tetragonal Y2VAsO8 [I-4m2] was studied in r2SCAN, where its D_calc equals 4.508 g/cm³, its average distance from each atom to its closest neighbor equals 1.803 Å, its lattice parameter along the a axis equals 7.101 Å, its c equals 6.307 Å, its average distance from V to its 4 nearest neighbors equals 1.711 Å and its average distance from As to its 4 nearest neighbors equals 1.696 Å.
trigonal C7Ge4Si [P3m1] was studied in r2SCAN, where its D_calc equals 4.934 g/cm³, its average distance from each atom to its closest neighbor equals 1.811 Å, its lattice parameter along the a axis equals 2.970 Å, its c equals 17.75 Å and its average of the 4 shortest interatomic distances from the C site equals 1.826 Å.